DFT results

Within HSEsol+SOC, LiSrO2 in No. 123 is found to have a theoretical band gap of 0.0 eV.
VRbSe2 in No. 119 was studied in r2SCAN, where its lowest optical phonon at the zone centre (negative if imaginary) equals 70.27 cm⁻¹.
Within HISS, Sn2Ca in No. 164 is found to have a theoretical band gap of 0.0 eV.
Within PBEsol, rubidium hexafluorobromate(V) in No. 166 is found to have a static permittivity of 8.